Calculated properties

crystal  system  functional  remark  optical (vertical) transition level ε_opt(+2→+1) with respect to the valence band maximum of amorphous Si3N4 [eV]  E_relax after vertical transition (+2 → +1) [eV]  mass-weighted displacement ΔQ between charge states +2 and +1 [amu^½ Å]
N vacancy near the interface of SiO2 on Si3N4 (model 2)  site in the amorphous Si3N4 film, 2.2 Å off interface 2, CN = 3 (Si)  HSE06  one site in one model; a metastable level; the glass itself may hold the carrier; not converged with the cell's size; this method missed its lab check; includes rebonding  1.79  1.44  3.3